DFT results

MACE-MPA-0 (machine-learned potential) run on Sr2CaAl in P4/mmm finished: second-order elastic constant C44 = 16.78 GPa, VRH Poisson's ratio = 0.230, longitudinal sound velocity v_l (polycrystalline) = 3.990 km/s, transverse wave speed c_T in a polycrystalline solid = 2.363 km/s, Debye temperature from elastic wave velocities = 229.3 K
PET-OMat-S (machine-learned potential) run on LaNiGe in I41md finished: second-order elastic constant C44 = 22.71 GPa, VRH Poisson's ratio = 0.374, longitudinal sound velocity v_l (polycrystalline) = 4.059 km/s, transverse wave speed c_T in a polycrystalline solid = 1.819 km/s, Debye temperature from elastic wave velocities = 220.6 K
DFT (PBEsol) run on MgRuIrAl in F-43m finished: second-order elastic constant C44 = 117.1 GPa, ħω_p (directional average) = 7.298 eV, bulk resistivity × MFP, directional mean = 5.841 10⁻¹⁶ Ω m², VRH Poisson's ratio = 0.291, longitudinal sound velocity v_l (polycrystalline) = 5.497 km/s, transverse wave speed c_T in a polycrystalline solid = 2.982 km/s
EAM (force field) run on Au4Ag3 in I4/mmm finished: second-order elastic constant C44 = 46.06 GPa, VRH Poisson's ratio = 0.386, longitudinal sound velocity v_l (polycrystalline) = 3.261 km/s, transverse wave speed c_T in a polycrystalline solid = 1.408 km/s, Debye temperature from elastic wave velocities = 184.5 K